Calculated properties

Fm-3m SrF2(110) on Pnnm FeSe2(101); r2SCAN+rVV10; work of separation: 0.266 J/m²; shortest distance across: 3.25 Å; interface dipole: -0.0802 eV
NiSi(001)/CdF2(111) interface, fit 2; r2SCAN+rVV10; shortest distance across: 1.69 Å; interface dipole: -0.122 eV
LaOCl(001)/AgGaS2(101) interface; r2SCAN+rVV10; work of separation: 0.243 J/m²; shortest distance across: 2.80 Å; interface dipole: -0.382 eV
monolayer GaTe contacted by Y(0001); r2SCAN+rVV10 (remark: the sheet didn't stay whole); unrelaxed work of separation: 2.78 J/m²; spacing: 2.38 Å; work function of the contact: 3.34 eV; change of vacuum level on adding the sheet: 1.23 eV
W(110) on a Hf-terminated SrHfO3(101) substrate; r2SCAN+rVV10; spacing: 1.79 Å
D019 yttrium trialuminide in P63/mmc; r²SCAN; net moment: 0.00 μB/atom
GaAs(100) covered by LiF(100); r2SCAN+rVV10 with HSE06 band edges; valence offset (film less substrate): -5.87 eV; conduction offset (film less substrate): 4.68 eV
As2Te3(100)/cubic SrZrO3(100) interface; r2SCAN+rVV10; shortest distance across: 2.05 Å; interface dipole: 1.35 eV